DFT results

compound	symmetry	case	functional	calculated VBM–CBM gap [eV]
ZrNb2CN2	P-3m1, trigonal	(10-10) surface, film 10.9 angstroms in thickness	hybrid DFT (HSE06)	0.00
Y2PdGe2	P4/mbm	-	hybrid DFT (HSE06)	0.00
TaMo3C2N2	P-6m2, hexagonal	(11-20) surface, film 7.2 angstroms in thickness	r2SCAN+SOC	0.00
Ta5Ru6Cu	Immm	(001) surface, 19.7 Å film	vdW-DF2	0.00
TiSiSb	-	thin (100)-oriented layer, roughly 9 angstroms thick, using the ordered phase's crystallographic axes, outermost titanium atoms replaced by hafnium	DFT (PBEsol)	0.00
GdPd2Ga3	P6/mmm	-	hybrid DFT (HSE06)	0.00
SbS2	C2/m, monoclinic	-	HSE06+D3	1.81
ScRh2Sn	P4/mmm, tetragonal	-	hybrid DFT (HSE06)	0.00
AlVO4	C2/m	-	hybrid DFT (HSE06)	3.76
MgTaGe	-	thin (001)-oriented layer, roughly 14 angstroms thick, using the ordered phase's crystallographic axes, outermost magnesium atoms replaced by cadmium	HISS	0.00
Pt5Cu4	I4/mmm, tetragonal	(100) surface, film 12.1 angstroms in thickness	DFT (LDA)	0.00
ordered Sn0.125Ge0.875Se	Cm, monoclinic	-	r2SCAN+rVV10	1.00
CaSc4Pd5	P4/mmm, tetragonal	-	HSE12s	0.00
Hf6Al2N	Fm-3m	(111) surface, 10.0 Å film	DFT (r2SCAN)	0.00
Cu2SiSSe2	Cmc21, orthorhombic	(100) surface, film 5.7 angstroms in thickness	DFT (LDA)	1.43
Ca2Ag	Pnma	(110) surface, 5.3 Å film	hybrid DFT (HSE06)	0.00
Ca3Pt4Si2	C2/m	(010) surface, 8.5 Å film	vdW-DF-cx	0.00
CsHgBiF6	P312	(11-20) surface, 9.4 Å film	HSE12+SOC	4.83
ordered PtS1.25Te0.75	Pm, monoclinic	ultrathin sheet, 1-layer	TASK	1.01
Co3CuAl4	P4/mmm, tetragonal	(110) surface, film 4.0 angstroms in thickness	BEEF-vdW	0.00
MnFeAu4Pd3	Cm, monoclinic	-	HSE03	0.00
Ir3RhIn4	I4/mmm	(100) surface, 9.1 Å film	hybrid DFT (HSE06)	0.00
NaLi2AgIn2Ga2S8	C2	-	optB88-vdW	1.70
LiAuS2	C2/m	(110) surface, 12.6 Å film	HSEsol	1.49
Cu8Ge	I4/mmm, tetragonal	(100) surface, film 7.6 angstroms in thickness	DFT (PBEsol)	0.00
Rh3Ga	I4/mmm, tetragonal	-	DFT (r2SCAN)	0.00
LiSnBr3	P21/m, monoclinic	(010) surface, film 6.5 angstroms in thickness	hybrid DFT (HSE06)	3.12
W4Pt4AgAu3	I4mm	-	DFT (r2SCAN)	0.00
Mn3Al3SiGe2	Fmm2, orthorhombic	-	DFT (r2SCAN)	0.75
MgTi4N5	Immm, orthorhombic	(001) surface, film 14.9 angstroms in thickness	HISS	0.00
NbMo2	I4/mmm, tetragonal	(110) surface, film 11.2 angstroms in thickness	hybrid DFT (HSE06)	0.00
LiNbO2	R3m, rhombohedral	(11-20) surface, film 7.2 angstroms in thickness	hybrid DFT (HSE06)	1.02